Simulation summary

Within DFT-HSE06, Li4CoO4 [Cmcm] is found to have a volume of 9.6 Å3/atom.